compound, symmetry, method, theoretical layer band gap [eV]
ordered CaBr₁.₅Cl₀.₅, #164, HSE06, 6.51